With r2SCAN, we obtain for the (001) face of CrNi<sub>2</sub> (space group I4/mmm) (10.7 Å thick film) a density of electronic states g(E) within roughly 0.2 eV on either side of the Fermi level of 1.206 states/eV per atom.

With HSE06, we obtain for a (001) slab of CaPd<sub>2</sub>Sn (thickness ≈ 11 Å, indices referred to the ordered cell, Mg substituted for the outermost Ca) a density of electronic states g(E) within roughly 0.2 eV on either side of the Fermi level of 0.332 states/eV per atom.

Calculations on a (100) slab of TiPt<sub>5</sub> (roughly 10 Å in thickness, outermost Pt sites occupied by Ir) with HSE06 yield a density of electronic states g(E) within roughly 0.2 eV on either side of the Fermi level of 0.744 states/eV per atom.

With HSE06, we obtain for the (100) surface of Co3Ga2Ge2 (space group Immm) (9.7 Å film) a density of electronic states g(E) within roughly 0.2 eV on either side of the Fermi level of 0.433 states/eV per atom.

Calculations on the (111) face of Mg<sub>3</sub>Ga (space group Pm-3m) (5.0 Å thick film) with LDA (remark: doubtful) yield a density of electronic states g(E) within roughly 0.2 eV on either side of the Fermi level of 0.414 states/eV per atom.

Calculations on MnGaB (space group Cmmm) with HSEsol yield a density of electronic states g(E) within roughly 0.2 eV on either side of the Fermi level of 0.096 states/eV per atom.

With r2SCAN+rVV10, we obtain for a sheet of VSn2Se6 (space group R-3) (2 layers) (remark: doubtful: the cells may differ in a second way, such as a distortion that only some of them made, so their differences needn't come from the stated change) a density of electronic states g(E) within roughly 0.2 eV on either side of the Fermi level of 0.249 states/eV per atom.

With HSE06, we obtain for the (10-10) face of Sr<sub>6</sub>ZnBi<sub>2</sub> (space group P-62m) (22.9 Å thick film) (remark: doubtful) a density of electronic states g(E) within roughly 0.2 eV on either side of the Fermi level of 0.405 states/eV per atom.

With HSE06, we obtain for a (100) slab of HfNbPd (~8 Å thick, indexed on the ordered crystal's axes) a density of electronic states g(E) within roughly 0.2 eV on either side of the Fermi level of 0.579 states/eV per atom.

With TM, we obtain for the (0001) face of MnPt<sub>3</sub> (space group P6<sub>3</sub>/mmc) (9.0 Å thick film) a density of electronic states g(E) within roughly 0.2 eV on either side of the Fermi level of 1.052 states/eV per atom, a spin polarization near the Fermi level of 5.35 % and a largest atomic spin magnetic moment of 3.948 μ_B.

Calculations on the (001) face of Ti<sub>3</sub>Rh<sub>2</sub>Pt<sub>2</sub> (space group C2/m) (12.6 Å thick film) with HSE06 yield a density of electronic states g(E) within roughly 0.2 eV on either side of the Fermi level of 0.488 states/eV per atom.

With r2SCAN+SOC, we obtain for NbW<sub>2</sub>AlN<sub>4</sub> (space group P3m1) a density of electronic states g(E) within roughly 0.2 eV on either side of the Fermi level of 0.380 states/eV per atom.